Calculated properties

formula; space group; functional; result
MgCo2O4; Fd-3m; LDA; "reflectivity at 58.4 nm (TDDFT) 11.9 %; reflectivity at 30.4 nm (TDDFT) 1.42 %; TDDFT absorption depth at 58.4 nm 7.0 nm; TDDFT absorption depth at 30.4 nm 13.2 nm"
orthorhombic FeMnNiO4; Imma, No. 74; LDA; "reflectivity at 58.4 nm (TDDFT) 9 %; reflectivity at 30.4 nm (TDDFT) 1.85 %; TDDFT absorption depth at 58.4 nm 8.3 nm; TDDFT absorption depth at 30.4 nm 12.1 nm"
orthorhombic Y4C2Cl5; Immm, No. 71; r2SCAN; "reflectivity at 58.4 nm (TDDFT) 7.4 %; reflectivity at 30.4 nm (TDDFT) 1.45 %; TDDFT absorption depth at 58.4 nm 11.5 nm; TDDFT absorption depth at 30.4 nm 24.7 nm"
V5GaC2; Immm; LDA; "reflectivity at 58.4 nm (TDDFT) 17.7 %; reflectivity at 30.4 nm (TDDFT) 0.70 %; TDDFT absorption depth at 58.4 nm 9.0 nm; TDDFT absorption depth at 30.4 nm 14.4 nm"
tetragonal NbO5As; P4/nmm, No. 129; r2SCAN; "reflectivity at 58.4 nm (TDDFT) 7.2 %; reflectivity at 30.4 nm (TDDFT) 1.01 %; TDDFT absorption depth at 58.4 nm 9.0 nm; TDDFT absorption depth at 30.4 nm 13.2 nm"
orthorhombic Sm2Li2Si3; Cmcm, No. 63; r2SCAN; "reflectivity at 58.4 nm (TDDFT) 0.50 %; reflectivity at 30.4 nm (TDDFT) 0.75 %; TDDFT absorption depth at 58.4 nm 63.7 nm; TDDFT absorption depth at 30.4 nm 34.4 nm; α⁻¹(30.4 nm)/α⁻¹(58.4 nm) 0.54"
ScAl2B6; Pbam; r2SCAN; "reflectivity at 58.4 nm (TDDFT) 29.5 %; reflectivity at 30.4 nm (TDDFT) 1.43 %; TDDFT absorption depth at 58.4 nm 12.8 nm; TDDFT absorption depth at 30.4 nm 14.9 nm"